* oxygen vacancy with incorporated fluorine near the interface between amorphous HfO₂ and the amorphous InGa₃Zn₂O₈ beneath it, at a depth of 6.3 Å in amorphous InGa₃Zn₂O₈ from interface 1: r²SCAN (remark: one site in one model; includes a wider rearrangement of the stack; not checked against measurements) binding energy (positive if bound) relative to a free F atom (charge +1 before and after) 6.57 eV, binding energy (positive if bound) relative to a free F atom (Fermi level at the CBM of amorphous InGa3Zn2O8) 5.45 eV
* carbon-depositing step CH₂C(C)O* → CH₂CO* + C* on the (101̄5) face of ruthenium: harmonic transition-state theory on r2SCAN+rVV10//rev-vdW-DF2 (remark: the same calculation in rev-vdW-DF2 missed its lab check on barriers) log10 of the forward rate constant in s⁻¹ (200 °C) -1.9, log10 of the forward rate constant in s⁻¹ (300 °C) 0.9, log10 of the forward rate constant in s⁻¹ (400 °C) 2.8, log10 of the backward rate constant in s⁻¹ (300 °C, per site at unit coverages) 4.4